Calculated properties

GGA-PBEsol predicts that HfZr₂C₃(101̄0) [P3̄m1, #164] (8.5 Å film) has a vacuum work function of 3.6 eV.

r²SCAN predicts that the neutral Sr vacancy (V_{Sr}) (9-fold site) in Sr₂Ir₂InSi [P4mm, #99] (24-atom cell) has an average outward displacement of the defect's nearest neighbors of -0.044 angstrom and a largest atomic shift in the host crystal of 0.170 angstrom.